1. Y3Rh4Sn4 [Immm]: r²SCAN interband ε2 (0.5 eV) 59, interband ε2 (0.75 eV) 43, interband ε2 (1 eV) 41, interband ε2 (1.25 eV) 25, interband ε2 (1.5 eV) 18, interband ε2 (2 eV) 14